DFT-r2SCAN gives Sr2PdPtZn in Imm2, orthorhombic an absorption cross section per particle volume (C_abs/V) for a small sphere immersed in water, 400 to 700 nm of 25 μm²/μm³ and an absorption cross section per particle volume (C_abs/V) for a small sphere immersed in water, 700 to 1350 nm of 9.1 μm²/μm³.
DFT-r2SCAN predicts that Sc2NiP2 in P63/mmc, hexagonal has an absorption cross section per particle volume (C_abs/V) for a small sphere immersed in water, 400 to 700 nm of 14 μm²/μm³ and an absorption cross section per particle volume (C_abs/V) for a small sphere immersed in water, 700 to 1350 nm of 6.5 μm²/μm³.
DFT-r2SCAN predicts that ScZr2Au6 in C2/m, monoclinic has an absorption cross section per particle volume (C_abs/V) for a small sphere immersed in water, 400 to 700 nm of 14 μm²/μm³ and an absorption cross section per particle volume (C_abs/V) for a small sphere immersed in water, 700 to 1350 nm of 5.7 μm²/μm³.
DFT-r2SCAN gives ZrV in P4/nmm, tetragonal an absorption cross section per particle volume (C_abs/V) for a small sphere immersed in water, 400 to 700 nm of 12 μm²/μm³ and an absorption cross section per particle volume (C_abs/V) for a small sphere immersed in water, 700 to 1350 nm of 4.5 μm²/μm³.
DFT-r2SCAN gives Hf3Zn2Ga4 in C2/m an absorption cross section per particle volume (C_abs/V) for a small sphere immersed in water, 400 to 700 nm of 11 μm²/μm³ and an absorption cross section per particle volume (C_abs/V) for a small sphere immersed in water, 700 to 1350 nm of 5.2 μm²/μm³.
DFT-r2SCAN gives Hf2V3Ni in R-3m, rhombohedral an absorption cross section per particle volume (C_abs/V) for a small sphere immersed in water, 400 to 700 nm of 14 μm²/μm³ and an absorption cross section per particle volume (C_abs/V) for a small sphere immersed in water, 700 to 1350 nm of 3.5 μm²/μm³.
DFT-r2SCAN predicts that Sr4CuAu3 in Pmm2, orthorhombic has an absorption cross section per particle volume (C_abs/V) for a small sphere immersed in water, 400 to 700 nm of 37 μm²/μm³ and an absorption cross section per particle volume (C_abs/V) for a small sphere immersed in water, 700 to 1350 nm of 8.4 μm²/μm³.
DFT-r2SCAN gives La7Ga3N2 in Cmmm, orthorhombic an absorption cross section per particle volume (C_abs/V) for a small sphere immersed in water, 400 to 700 nm of 22 μm²/μm³ and an absorption cross section per particle volume (C_abs/V) for a small sphere immersed in water, 700 to 1350 nm of 4.8 μm²/μm³.
DFT-r2SCAN predicts that Ti3In in I4/mmm, tetragonal has an absorption cross section per particle volume (C_abs/V) for a small sphere immersed in water, 400 to 700 nm of 14 μm²/μm³ and an absorption cross section per particle volume (C_abs/V) for a small sphere immersed in water, 700 to 1350 nm of 4.1 μm²/μm³.
DFT-r2SCAN gives AgBiZnO4 in Imma an absorption cross section per particle volume (C_abs/V) for a small sphere immersed in water, 400 to 700 nm of 10 μm²/μm³ and an absorption cross section per particle volume (C_abs/V) for a small sphere immersed in water, 700 to 1350 nm of 6.0 μm²/μm³.
DFT-r2SCAN gives AgAu6Sb in Fmmm, orthorhombic an absorption cross section per particle volume (C_abs/V) for a small sphere immersed in water, 400 to 700 nm of 18 μm²/μm³ and an absorption cross section per particle volume (C_abs/V) for a small sphere immersed in water, 700 to 1350 nm of 3.1 μm²/μm³.
DFT-r2SCAN gives Zr2VMn3 in P63/mmc, hexagonal an absorption cross section per particle volume (C_abs/V) for a small sphere immersed in water, 400 to 700 nm of 13 μm²/μm³ and an absorption cross section per particle volume (C_abs/V) for a small sphere immersed in water, 700 to 1350 nm of 4.7 μm²/μm³.
DFT-r2SCAN predicts that PdPt6In in P4/mmm, tetragonal has an absorption cross section per particle volume (C_abs/V) for a small sphere immersed in water, 400 to 700 nm of 15 μm²/μm³ and an absorption cross section per particle volume (C_abs/V) for a small sphere immersed in water, 700 to 1350 nm of 3.1 μm²/μm³.
DFT-r2SCAN gives Ca2ZnAl in P4/mmm, tetragonal an absorption cross section per particle volume (C_abs/V) for a small sphere immersed in water, 400 to 700 nm of 23 μm²/μm³ and an absorption cross section per particle volume (C_abs/V) for a small sphere immersed in water, 700 to 1350 nm of 8.4 μm²/μm³.
DFT-r2SCAN gives Pt9CuGa2 in P4/mmm an absorption cross section per particle volume (C_abs/V) for a small sphere immersed in water, 400 to 700 nm of 12 μm²/μm³ and an absorption cross section per particle volume (C_abs/V) for a small sphere immersed in water, 700 to 1350 nm of 4.6 μm²/μm³.
DFT-r2SCAN predicts that Zr2AuZn2 in P4/mbm, tetragonal has an absorption cross section per particle volume (C_abs/V) for a small sphere immersed in water, 400 to 700 nm of 16 μm²/μm³ and an absorption cross section per particle volume (C_abs/V) for a small sphere immersed in water, 700 to 1350 nm of 5.7 μm²/μm³.
r²SCAN+rVV10 gives La3YBi5 in P63/mcm, hexagonal an absorption cross section per particle volume (C_abs/V) for a small sphere immersed in water, 400 to 700 nm of 13 μm²/μm³ and an absorption cross section per particle volume (C_abs/V) for a small sphere immersed in water, 700 to 1350 nm of 5.1 μm²/μm³.
DFT-r2SCAN gives Ti5Rh3 in P4/mmm, tetragonal an absorption cross section per particle volume (C_abs/V) for a small sphere immersed in water, 400 to 700 nm of 12 μm²/μm³ and an absorption cross section per particle volume (C_abs/V) for a small sphere immersed in water, 700 to 1350 nm of 4.2 μm²/μm³.
DFT-r2SCAN predicts that Y2HfPt9 in P4/mmm has an absorption cross section per particle volume (C_abs/V) for a small sphere immersed in water, 400 to 700 nm of 7.3 μm²/μm³ and an absorption cross section per particle volume (C_abs/V) for a small sphere immersed in water, 700 to 1350 nm of 3.5 μm²/μm³.
DFT-r2SCAN predicts that metallic rhodium has an absorption cross section per particle volume (C_abs/V) for a small sphere immersed in water, 400 to 700 nm of 6.3 μm²/μm³ and an absorption cross section per particle volume (C_abs/V) for a small sphere immersed in water, 700 to 1350 nm of 1.4 μm²/μm³.
DFT-r2SCAN predicts that ScNi4Ga8 in I4/mmm, tetragonal has an absorption cross section per particle volume (C_abs/V) for a small sphere immersed in water, 400 to 700 nm of 13 μm²/μm³ and an absorption cross section per particle volume (C_abs/V) for a small sphere immersed in water, 700 to 1350 nm of 5.1 μm²/μm³.
DFT-r2SCAN predicts that ZnAlF6 in R-3 has an absorption cross section per particle volume (C_abs/V) for a small sphere immersed in water, 400 to 700 nm of 7.2 μm²/μm³ and an absorption cross section per particle volume (C_abs/V) for a small sphere immersed in water, 700 to 1350 nm of 27 μm²/μm³.
r²SCAN+rVV10 predicts that Ba2Pt3AuSb4 in P-4m2, tetragonal has an absorption cross section per particle volume (C_abs/V) for a small sphere immersed in water, 400 to 700 nm of 22 μm²/μm³ and an absorption cross section per particle volume (C_abs/V) for a small sphere immersed in water, 700 to 1350 nm of 7.8 μm²/μm³.
DFT-r2SCAN predicts that Nb7Ir6 in R-3m has an absorption cross section per particle volume (C_abs/V) for a small sphere immersed in water, 400 to 700 nm of 9.4 μm²/μm³ and an absorption cross section per particle volume (C_abs/V) for a small sphere immersed in water, 700 to 1350 nm of 3.5 μm²/μm³.
DFT-r2SCAN predicts that SrMgZn2Ga in Imm2, orthorhombic has an absorption cross section per particle volume (C_abs/V) for a small sphere immersed in water, 400 to 700 nm of 20 μm²/μm³ and an absorption cross section per particle volume (C_abs/V) for a small sphere immersed in water, 700 to 1350 nm of 6.3 μm²/μm³.
DFT-r2SCAN predicts that Ca2Au2Ga3 in C2/m, monoclinic has an absorption cross section per particle volume (C_abs/V) for a small sphere immersed in water, 400 to 700 nm of 18 μm²/μm³ and an absorption cross section per particle volume (C_abs/V) for a small sphere immersed in water, 700 to 1350 nm of 4.7 μm²/μm³.
DFT-r2SCAN gives tetraberyllium boride in P4/nmm, tetragonal an absorption cross section per particle volume (C_abs/V) for a small sphere immersed in water, 400 to 700 nm of 21 μm²/μm³ and an absorption cross section per particle volume (C_abs/V) for a small sphere immersed in water, 700 to 1350 nm of 6.6 μm²/μm³.
DFT-r2SCAN gives MgHf5 in P-62m an absorption cross section per particle volume (C_abs/V) for a small sphere immersed in water, 400 to 700 nm of 14 μm²/μm³ and an absorption cross section per particle volume (C_abs/V) for a small sphere immersed in water, 700 to 1350 nm of 4.5 μm²/μm³.
DFT-r2SCAN predicts that Au3Ge2 in Cmcm has an absorption cross section per particle volume (C_abs/V) for a small sphere immersed in water, 400 to 700 nm of 12 μm²/μm³ and an absorption cross section per particle volume (C_abs/V) for a small sphere immersed in water, 700 to 1350 nm of 2.5 μm²/μm³.
DFT-r2SCAN gives NbFe4P2 in P42/mnm, tetragonal an absorption cross section per particle volume (C_abs/V) for a small sphere immersed in water, 400 to 700 nm of 13 μm²/μm³ and an absorption cross section per particle volume (C_abs/V) for a small sphere immersed in water, 700 to 1350 nm of 4.7 μm²/μm³.
DFT-r2SCAN gives Pt2RhIn in I4/mmm, tetragonal an absorption cross section per particle volume (C_abs/V) for a small sphere immersed in water, 400 to 700 nm of 13 μm²/μm³ and an absorption cross section per particle volume (C_abs/V) for a small sphere immersed in water, 700 to 1350 nm of 4.6 μm²/μm³.
DFT-r2SCAN predicts that TaMo4Si3 in I4/mcm, tetragonal has an absorption cross section per particle volume (C_abs/V) for a small sphere immersed in water, 400 to 700 nm of 13 μm²/μm³ and an absorption cross section per particle volume (C_abs/V) for a small sphere immersed in water, 700 to 1350 nm of 4.1 μm²/μm³.